First-principles data

## an O vacancy in amorphous In-Ga-Zn oxide (In:Ga:Zn = 5:1:3), 21 sampled sites that can trap electrons, Fermi level at the conduction band minimum
r²SCAN results
remark: a learned potential made the glass; not checked against measurements
share of sites whose stable charge is +2: 100 %

## an O vacancy in amorphous In-Ga-Zn oxide (In:Ga:Zn = 3:1:2), 24 sampled sites that can trap electrons, Fermi level at the conduction band minimum
HSE06 results
remark: a learned potential made the glass; not checked against measurements
share of sites whose stable charge is +2: 92 %
share of sites whose stable charge is 0: 8 %

## V_O in amorphous In-W-O (In:W = 14:1 at. ratio), sample size 18 (sites that can act as electron traps), Fermi level at E$_C$
HISS results
remark: a learned potential made the glass; not checked against measurements; single trapped electrons weren't searched, and may be lower in hybrids
share of sites whose stable charge is +2: 67 %
share of sites whose stable charge is 0: 33 %